{"compound": "RbTaOI₄", "space_group": "C2", "method": "HSE06+D3(BJ)", "volume [Å3/atom]": 31.8}
{"compound": "Ti₂WC₂Si", "space_group": "P6₃mc", "method": "WC", "remark": "doubtful: it includes the strain energy of another functional's geometry", "formation enthalpy [eV atom⁻¹]": -0.70}
{"compound": "zinc-blende ZnS", "space_group": "F-43m", "system": "+4.5% shear strain between [110] and [001]", "method": "DFT-r2SCAN", "average lattice thermal conductivity at 300 K [W/mK]": 31.10, "direction-averaged lattice contribution to the thermal conductivity at 300 K with every element isotopically pure [W/mK]": 34.44, "lab value": "unstrained ZnS (cubic, F-43m): thermal conductivity 0.27 W/(cm K) (300 K)"}
{"compound": "K2MoF5", "space_group": "P4/mmm", "method": "PET-OMat-S (machine-learned potential)", "remark": "not the ground state", "volume [Å3/atom]": 20.4}
{"compound": "Ti₄TaAg₃Al₂", "space_group": "P4mm", "system": "lattice parameters set to Ti₄TaRu₃Al₂ values", "method": "DFT-r2SCAN", "average nearest-neighbor distance [Å]": 2.689, "average distance from the Ag site to the atoms in its nearest-neighbour shell [Å]": 2.794}
{"compound": "Y2Co4AlGa3", "space_group": "Amm2", "system": "on the lattice of Y2Rh4AlGa3", "method": "DFT-HSE06", "density of states N(E) averaged over approximately E_F ± 0.2 eV [states/eV per atom]": 0.361}
{"compound": "Cs2Li3H5", "space_group": "C2/m", "method": "optB88-vdW", "calculated band gap [eV]": 2.97}
{"compound": "SnGe₃C₆", "space_group": "I4̄m2", "method": "GFN1-xTB (tight binding)", "bulk modulus K [GPa]": 194}
{"compound": "ZrSnPt₃Se₁₀", "space_group": "P3m1", "system": "at a pressure of 1.5 GPa", "method": "r²SCAN+D3(BJ)", "density of states N(E) averaged over approximately E_F ± 0.4 eV [states/eV per atom]": 0.153}
{"compound": "ZrP2", "space_group": "P6/mmm", "system": "on the lattice of ZrGa2", "method": "rMS-RPBEl", "density of states N(E) averaged over approximately E_F ± 0.2 eV [states/eV per atom]": 0.524, "mean Fermi velocity ⟨v_F⟩ [10⁵ m/s]": 7.689}
{"compound": "Sc2PBi", "space_group": "P63/mmc", "system": "+1.5% biaxial strain in the (11-20) plane, other dimensions held", "method": "DFT-PBEsol", "remark": "without LO-TO splitting", "ω_max(Γ) [cm⁻¹]": 327}
{"compound": "CoNiCuAl₃", "space_group": "Amm2", "method": "MACE-MPA-0 (machine-learned potential)", "bulk modulus K [GPa]": 137}
{"compound": "In2GaAlAs4", "space_group": "I-42m", "method": "DFT-PBEsol", "calculated smallest direct gap [eV]": 0.256}
{"compound": "YAlSbAsO8", "space_group": "I-4m2", "system": "on the lattice of YScSbAsO8", "method": "HISS", "calculated smallest direct gap [eV]": 4.226}
{"compound": "BaMgSbH", "space_group": "P3m1", "method": "DFT-PBEsol", "remark": "without LO-TO splitting", "ω_max(Γ) [cm⁻¹]": 932}
{"compound": "zinc-blende ZnSe", "space_group": "F-43m", "system": "at 0.5 GPa", "method": "DFT-PBEsol", "remark": "doubtful", "ε(0)": 10.2, "lab value": "ZnSe (F-43m) at ambient pressure: static permittivity 9.2 (300 K)"}
{"compound": "La₄Ni₂Zn₂BC", "space_group": "I4/mmm", "method": "HSEsol+SOC", "calculated band gap [eV]": 0.00}
{"compound": "V₅Ru", "space_group": "Cmmm", "system": "+1.5% biaxial strain parallel to (100)", "method": "HISS+SOC", "density of states N(E) averaged over approximately E_F ± 0.2 eV [states/eV per atom]": 0.599, "energy difference ΔE with respect to the unstrained lattice [meV per atom]": 4.613, "average in-plane normal stress (+ tensile, − compressive) [GPa]": 3.149}
{"compound": "Ga₂S₂Te", "space_group": "I4₁md", "method": "mBJ", "calculated band gap [eV]": 2.88}
{"compound": "Ga₂AlPTe₃", "space_group": "Cm", "method": "DFT-r2SCAN", "average distance from the P site to its 4 nearest neighbors [Å]": 2.423}
{"compound": "La₄TeSe₃At₄", "space_group": "Cm", "method": "HISS", "calculated band gap [eV]": 3.01}
{"compound": "Rb₂KTeH", "space_group": "P4/mmm", "system": "+3% strain applied along the [100] axis", "method": "WC", "calculated band gap [eV]": 2.34}
{"compound": "InAlP₂", "space_group": "I4̄2d", "system": "-3% biaxial strain parallel to (001)", "method": "DFT (LDA)", "energy difference ΔE with respect to the unstrained lattice [meV per atom]": 14.99, "average in-plane normal stress (+ tensile, − compressive) [GPa]": -3.715}
{"compound": "NaCd₂GaS₄", "space_group": "I4̄2m", "method": "N12", "m_h* (harmonic average over directions) [m_0]": 0.528}